Al [Fm-3m], in shear on (111) along [1-10], other stresses relaxed by r2SCAN (remark: past the first instability in r2SCAN) => min. Al-Al distance at max. stress (neighbors defined at zero strain) 2.73 angstrom, longest Al–Al bond length at peak stress (bonds as defined in the unstrained crystal) 3.13 angstrom
the Σ57 (227)[1-10] symmetric tilt grain boundary in CsCl-type NiAl by r2SCAN => minimum Al-Al distance 2.57 angstrom, shortest Al-Ni contact 2.28 angstrom, minimum Ni-Ni distance 2.42 angstrom